We ran PBEsol on orthorhombic HgPb3S2Se2 (Pmm2, #25) and found that its volume per atom is 26.1 A^3/atom.
We ran r2SCAN on trigonal RbScGeCl6 (P312, #149) and found that its volume per atom is 31.5 A^3/atom.
We ran PET-OMAD-S (machine-learned potential) on orthorhombic YRuIr (Imma, #74) and found that its volume per atom is 17.3 A^3/atom.
When monoclinic ordered GaP0.8Sb0.2 (Cm, #8) is calculated with MACE-MPA-0 (machine-learned potential), the volume per atom is 22.4 A^3/atom.
We ran r2SCAN+D3(BJ) on trigonal Ti3Sn2S5Se5 (P3m1, #156) and found that its volume per atom is 22.2 A^3/atom.
When monoclinic AuAgIn2 (Pm, #6) is calculated with SevenNet-0 (machine-learned potential), the volume per atom is 22.3 A^3/atom.
We ran PBEsol on HgPb2Cl4 (C2/m) and found that its volume per atom is 34.5 A^3/atom.
We ran LDA on tetragonal Cu2ZnPbTe4 (I-42m, #121) and found that its volume per atom is 28.1 A^3/atom.
We ran OFR2 on Sr2RuGa (R3m) and found that its volume per atom is 32.0 A^3/atom.
When Ga3PAsBi (Imm2) is calculated with PET-OMAD-S (machine-learned potential), the volume per atom is 24.4 A^3/atom.
We ran PBEsol on MgPb5ZnTe7 (R3m) and found that its volume per atom is 39.8 A^3/atom.
When tetragonal TiMoIr3Co3 (P-4m2, #115) is calculated with r2SCAN-L, the volume per atom is 13.1 A^3/atom.
We ran r2SCAN+D4 on CsH2I (Pmmn) and found that its volume per atom is 31.0 A^3/atom.
We ran HSE06+D3(BJ) on monoclinic ordered Ga2Se0.5S2.5 (Cm, #8) and found that its volume per atom is 19.8 A^3/atom.
We ran PET-OMAD-S (machine-learned potential) on rhombohedral Nb5Ta2 (R-3m, #166) and found that its volume per atom is 17.6 A^3/atom.
When Li2TiTeO6 (R3) is calculated with MACE-MPA-0 (machine-learned potential), the volume per atom is 11.1 A^3/atom.
When trigonal ordered Cd0.5Zn0.5Te (P3m1, #156) is calculated with vdW-DF-C09, the volume per atom is 31.8 A^3/atom.
We ran PBEsol on tetragonal Zr8CuRuRh2 (I4/mmm, #139) and found that its volume per atom is 18.6 A^3/atom.
We ran r2SCAN on triclinic Rb2Sb2STe2Se (P1, #1) and found that its volume per atom is 39.7 A^3/atom.
When rhombohedral Cd2Zn2S3Te (R3m, #160) (biaxial ε_∥ = -3%, (0001) plane) is calculated with SG4, the volume per atom is 23.0 A^3/atom.
When orthorhombic NiCoGe4 (Cmmm, #65) is calculated with r2SCAN, the volume per atom is 16.8 A^3/atom.
When Cs2CrF5 (P4/mmm) is calculated with PBEsol, the volume per atom is 21.0 A^3/atom.
We ran B3LYP on tetragonal NaLiTeO4 (I-4, #82) (ε_[110] = +1.6%, uniaxial) and found that its volume per atom is 16.9 A^3/atom.
We ran PBEsol on tetragonal Rh6ZnAgGa4 (I4/mmm, #139) and found that its volume per atom is 13.7 A^3/atom.